DFT results

Crystal; System; Theory; Remark; Oxygen-17 quadrupolar coupling C_Q [MHz]; Asymmetry parameter η of the electric field gradient tensor
amorphous In-Ga-Zn-O (In:Ga:Zn = 10:1:1); "O atom (bonded to 2 In and 1 Zn; to 3 In and 1 Zn without the defect; 3.06 Å from the defect) at an O vacancy with one H 2.5 Å away (charge -1; as H on metal; the missing O was bonded to 3 In and 1 Ga; the metals nearest to the vacant site are Ga at 1.6 Å, In at 2.1 Å, In at 2.2 Å, In at 2.4 Å and In at 3.6 Å)"; r2SCAN; "such values missed their lab check; a learned potential made the glass; the structure isn't a minimum in HSE06; metals trap two of the electrons, and in HSE06 such forms are almost never as stable as charge +1"; 1.44; 0.26